compound; system; theory; remark; result
gaseous CrO2F2; name: difluorodioxochromium; CCSD(T)//ωB97X-D3(BJ); not checked against measurements; "ionization energy without geometry relaxation 13.26 eV; IP_ad 12.81 eV"
In-Ga-Zn oxide (amorphous, 1:3:2 metal atomic ratio); "H on metal at an O vacancy holding one H (charge -1; with two electrons trapped on metals)"; r²SCAN; "such values missed their lab check, which had only other elements; a learned potential made the glass; some sites may ionize in a larger cell; some sites aren't minima in HSE06; some sites include a lasting rearrangement of the glass; most sites are probably less stable than at charge +1"; "mean magnitude of the ²H quadrupolar coupling constant C_Q over 17 sites 0.063 MHz; ²H nuclear quadrupole coupling constant C_Q (absolute value, minimum over 17 sites) 0.036 MHz; max abs(C_Q) for ²H over 17 sites 0.088 MHz; 1σ dispersion in the magnitude of C_Q (e²qQ/h) for ²H over 17 sites 0.016 MHz; size of the quadrupole coupling C_Q of ²H (mean over the 5 sites where it's bonded to 1 Ga) 0.076 MHz; size of the quadrupole coupling C_Q of ²H (mean over the 3 sites where it's bonded to 1 Ga and 1 Zn) 0.057 MHz"
Na substituting for Pb at the head-to-tail 90° (101) domain wall in tetragonal PbTiO3; one defect per 89 Å² of domain wall, in charge state -1, at reduced coordinates (0, 0, 0) of the nonpolar parent cell; HSE06 on r²SCAN+rVV10 geometries; "not checked against measurements; the periodic cell distorts the wall's potential step; uncorrected for its images' field, which can attract the wall"; "defect binding energy at the domain wall, where positive values favor binding 0.050 eV; absolute value of the defect energy difference between the two domains 0.001 eV"
gas-phase silylation reaction MoF6 + SiH4 → Mo(SiH3)F5 + HF; -; r²SCAN-D4 on a saddle from the learned potential OrbMol-v2; "not checked against measurements; DFT didn't confirm this saddle"; saddle-point electronic energy on the singlet PES relative to the reactant asymptote 168.8 kJ/mol
reaction CoCp(CO)2* → Co(cyclo[CCHCHCHCH])(CO)2* + H* on Si-terminated CoSi2(111) precovered with 1.3 Co(Cp) per nm²; in-plane cell area 1.49 nm²; harmonic transition-state theory on optB88-vdW//rev-vdW-DF2; the same calculation in rev-vdW-DF2 missed its lab check on clean surfaces' barriers; "log10 k_b (s⁻¹ per site, unit coverages) at 300 °C 5.3; log10 of the reactive sticking probability at 300 °C, assuming no blocking by the layer -1.4"
gallium(III) antimonide-I; point defect F_Sb, neutral, off-site F, vacancy–interstitial-like, defect concentration 1×10²⁰ cm⁻³, 300 K, RTA; r²SCAN + T-matrix and Boltzmann transport; this method missed its lab check; "phonon frequency at 50% cumulative lattice thermal conductivity 0.90 THz; phonon MFP at 50% thermal conductivity accumulation 360 nm"
amorphous HfO2 with 6.7 OH per nm²; "dichlorobis(cyclopentadienyl)hafnium adsorbed on a full inhibitor layer of acetylacetone (enol) (bound by Hacac + OH* → C5H7O2* + H2O; 3.3 per nm²), 1.19 nm² cell"; optB88-vdW//r²SCAN+rVV10; "not checked against measurements; one patch of a glass that a learned potential made"; energy change on adsorption of the intact molecule (negative if bound) -0.94 eV
O vacancy with added Cl near the amorphous Al2O3/amorphous InGaZnO4 interface; 6.4 angstroms inside the InGaZnO4 (amorphous) from interface 1; HISS; "one site in one model; shallow levels aren't counted; includes a wider rearrangement of the stack"; "stable defect charge at E_F − E_V = 0, with E_V that of a-InGaZnO4 3 e; equilibrium defect charge in the n-type limit, E_F = E_C of amorphous InGaZnO4 1 e"